DFT results

With DFT-LDA, we obtain for BaCaBO3F (P-6) a Hill shear modulus of 35.88 GPa, a Young's modulus E in the Hill approximation of 95.40 GPa, a C11 of 131.7 GPa, a C12 of 64.46 GPa and a C13 of 61.47 GPa.

Calculations on ordered Zn0.75Cd0.25S (Amm2) with Stillinger-Weber (force field) yield a V/N of 23.4 Å³ per atom.

Calculations on Ga2SeI4 (I4/mmm) with optB88-vdW yield a V/N of 38.0 Å³ per atom.

With GGA-PBEsol, we obtain for Al6TaV (P4/mmm) (remark: doubtful) a resistivity ρ at 300 K of 30.4 micro-ohm cm.

With r2SCAN+D3(BJ), we obtain for Al2O5Zr (Cmcm) an enthalpy of formation of -3.39 eV atom⁻¹.

Calculations on Ta5VSn6 (C2/m) with PET-MAD-S 1.6 (machine-learned potential) yield an enthalpy of formation of -0.01 eV atom⁻¹.

With GGA-PBEsol, we obtain for Na2LaInTe4 (P2/m) a bulk elastic modulus of 29 GPa.

Calculations on CFe2Ga2Y (P4/mmm) ((001) in-plane biaxial strain of -1.5%) with GGA-PBEsol (remark: without LO-TO splitting) yield a highest-frequency Γ mode without LO–TO splitting of 614 cm^-1.

Calculations on ScBiS3 (R3c) (-0.8% uniaxial strain along [1-100]) with r2SCANh yield a computed direct band gap of 2.468 eV, an E_strained − E_unstrained of 0.297 meV atom⁻¹ and an axial stress under uniaxial loading (tensile positive) of -0.505 GPa.

With r2SCAN meta-GGA, we obtain for AlB4N5 (I-4m2) (+1% uniaxial strain along [110]) an E_strained − E_unstrained of 1.047 meV atom⁻¹ and an axial stress under uniaxial loading (tensile positive) of 5.446 GPa.

With GGA-PBEsol, we obtain for Ge2TaZn (P4/nmm) a DOS near EF (about ±0.2 eV) of 0.452 states/eV per atom.

With GGA-PBEsol, we obtain for BCRb (P63/mmc) a V/N of 12.5 Å³ per atom.